formula & case & functional & remark & result \\
\hline
amorphous oxide of In and Ga in the atomic ratio 3:1 & O vacancy holding one H (charge 0; as H on metal; the missing O was bonded to 2 In and 1 Ga; nearest metals In at 2.0 Å, Ga at 2.2 Å, Ga at 2.9 Å, In at 3.3 Å and In at 3.6 Å) & hybrid DFT (HSE06) & not checked against measurements; a learned potential made the glass; it may ionize in a larger cell & energy with respect to the mean of the two adjacent charge states (positive means this state is never stable) 0.85 eV \\
amorphous Ga-Zn oxide (Ga:Zn = 1:5) & interstitial H (charge 0; as H on metal; nearest metals Zn at 1.6 Å, Zn at 1.7 Å, Zn at 2.6 Å, Zn at 2.7 Å and Ga at 3.3 Å) & hybrid DFT (HSE06) & not checked against measurements; a learned potential made the glass; the structure isn't a minimum in HSE06 & energy relative to the average of the two neighboring charge states, positive if this configuration is never stable, with only the hydride counted at -1 2.51 eV \\